Crystal	System	Functional	Remark	Result
gaseous Pd(OAc)	name: (acetato)palladium	r²SCAN-D4//ωB97X-D3(BJ)	not checked against measurements	IE_ad 8.34 eV; AEA with rearrangement upon electron attachment 1.28 eV; vertical detachment energy of the isomerized anion 2.25 eV
gaseous SbH2(NEtMe)	name: (ethylmethylamido)dihydridoantimony	ωB97M-V//ωB97X-D3(BJ)	not checked against measurements; the ion is at best metastable	IE_ad 7.49 eV; adiabatic electron affinity -0.25 eV; anion VDE 1.06 eV
gaseous GaMe(NMe2)2	name: bis(dimethylamido)(methyl)gallium	B2GP-PLYP-D3(BJ)//ωB97X-D3(BJ)	not checked against measurements	IE_ad 7.26 eV
gaseous [GaI3]2	name: gallium triiodide dimer	B2GP-PLYP-D3(BJ)//ωB97X-D3(BJ)	not checked against measurements	adiabatic IE with rearrangement upon ionization 8.37 eV; AEA with rearrangement upon electron attachment 2.59 eV
gaseous LaF3	name: lanthanum trifluoride	B2GP-PLYP-D3(BJ)//ωB97X-D3(BJ)	this method's mean absolute error is over its lab check's limit	IE_ad 11.86 eV
gaseous CoO(OH)2	name: dihydroxooxocobalt	PBE0-D3(BJ)//ωB97X-D3(BJ)	not checked against measurements	adiabatic IE with rearrangement upon ionization 9.60 eV; EA_vert 2.12 eV; adiabatic electron affinity 3.07 eV; anion VDE 3.72 eV
gaseous FeOF	name: fluorooxoiron	B2GP-PLYP-D3(BJ)//ωB97X-D3(BJ)	not checked against measurements; the double hybrid and the other functionals disagree; a ground state's spin is unsure; spin-contaminated; an electronic state is unsure	IE_ad 11.59 eV
gaseous HBr	name: hydrogen bromide	ωB97M-V//ωB97X-D3(BJ)	not checked against measurements	IE_ad 11.46 eV
gaseous IrF3	name: iridium trifluoride	r²SCAN-D4//ωB97X-D3(BJ)	not checked against measurements; a ground state's spin is unsure	IE_ad 10.63 eV; adiabatic electron affinity 2.77 eV; anion VDE 3.22 eV
gaseous ZrI4	name: zirconium tetraiodide	PBE0-D3(BJ)//ωB97X-D3(BJ)	not checked against measurements	IE_ad 9.14 eV; adiabatic electron affinity 2.10 eV
gaseous BClI	name: chloroiodoboron	CCSD(T)//ωB97X-D3(BJ)	-	IE_ad 7.02 eV
gaseous MoO2Cl(NHMe2)	name: chloro(dimethylamine)dioxomolybdenum	ωB97M-V//ωB97X-D3(BJ)	not checked against measurements	IE_ad 7.31 eV
gaseous GeClBr	name: bromochlorogermylene	CCSD(T)//ωB97X-D3(BJ)	not checked against measurements	IE_ad 9.89 eV; EA_vert 1.30 eV; adiabatic electron affinity 1.54 eV; anion VDE 1.75 eV
gaseous ZnCl(OiPr)	name: chloro(isopropoxo)zinc	ωB97M-V//ωB97X-D3(BJ)	not checked against measurements; the ion is at best metastable	IE_ad 9.36 eV
gaseous Zr(OMe)3(OH2)	name: aquatrimethoxozirconium	ωB97M-V//ωB97X-D3(BJ)	not checked against measurements	IE_ad 4.53 eV
gaseous RuMe	name: methylruthenium	ωB97M-V//ωB97X-D3(BJ)	not checked against measurements; a ground state's spin is unsure	IE_ad 7.51 eV
gaseous Co(SiCl3)	name: (trichlorosilyl)cobalt	B2GP-PLYP-D3(BJ)//ωB97X-D3(BJ)	not checked against measurements; a ground state's spin is unsure	adiabatic IE with rearrangement upon ionization 8.35 eV; adiabatic electron affinity 1.56 eV; anion VDE 1.79 eV
gaseous BH2(NMe2)	name: (dimethylamino)borane	PBE0-D3(BJ)//ωB97X-D3(BJ)	not checked against measurements	IE_ad 9.03 eV
gaseous (SiMeCl2)2	name: 1,1,2,2-tetrachloro-1,2-dimethyldisilane	r²SCAN-D4//ωB97X-D3(BJ)	-	IE_ad 8.77 eV
gaseous Mg(O2CH)2	name: bis(formato)magnesium	r²SCAN-D4//ωB97X-D3(BJ)	not checked against measurements	adiabatic IE with rearrangement upon ionization 10.34 eV
gaseous CH3CHNC(CH3)NHCH(CH3)2	-	ωB97M-V//ωB97X-D3(BJ)	not checked against measurements	IE_ad 5.17 eV
gaseous CH3CH2CH	-	ωB97M-V//ωB97X-D3(BJ)	not checked against measurements; a ground state's spin is unsure	adiabatic IE with rearrangement upon ionization 6.22 eV
gaseous GeO2	name: germanium dioxide	ωB97M-V//ωB97X-D3(BJ)	not checked against measurements	IE_ad 11.89 eV; EA_vert 1.15 eV; adiabatic electron affinity 2.13 eV; anion VDE 3.10 eV
gaseous Si(iPr)F	name: fluoro(isopropyl)silicon	ωB97M-V//ωB97X-D3(BJ)	not checked against measurements	IE_ad 8.24 eV
gaseous GaCl2(NCMe)	name: (acetonitrile)dichlorogallium	ωB97M-V//ωB97X-D3(BJ)	not checked against measurements	IE_ad 6.30 eV
gaseous OsI2	name: osmium diiodide	ωB97M-V//ωB97X-D3(BJ)	not checked against measurements	IE_ad 8.90 eV; adiabatic electron affinity 2.88 eV
gaseous IrFCl2	name: dichlorofluoroiridium	CCSD(T)//ωB97X-D3(BJ)	not checked against measurements; a ground state's spin is unsure	IE_ad 9.82 eV
gaseous VBr	name: vanadium monobromide	ωB97M-V//ωB97X-D3(BJ)	not checked against measurements	IE_ad 7.38 eV; EA_vert 1.16 eV
gaseous CuH2	name: copper dihydride	r²SCAN-D4//ωB97X-D3(BJ)	not checked against measurements; the double hybrid and the other functionals disagree	adiabatic IE with rearrangement upon ionization 7.33 eV; EA_vert 1.49 eV; adiabatic electron affinity 2.33 eV
gaseous IrBr3	name: iridium tribromide	PBE0-D3(BJ)//ωB97X-D3(BJ)	not checked against measurements; a ground state's spin is unsure	IE_ad 9.00 eV; adiabatic electron affinity 3.26 eV; anion VDE 3.41 eV
gaseous FeOBr	name: bromooxoiron	PBE0-D3(BJ)//ωB97X-D3(BJ)	not checked against measurements; the double hybrid and the other functionals disagree	IE_ad 10.13 eV
gaseous WF5(NHMe)	name: pentafluoro(methylamido)tungsten	B2GP-PLYP-D3(BJ)//ωB97X-D3(BJ)	not checked against measurements; the ion is at best metastable	IE_ad 9.67 eV